Zn3MgSe4 (P-43m), substitutional Ru impurity at the Mg site, alloy with ordered site occupancies | r2SCAN (remark: this charge state isn't settled) | distance from the Ru atom to its nearest neighbour, Se (charge 0): 2.53 Å | displacement of the Ru atom from the lattice site (charge 0): 0.00 Å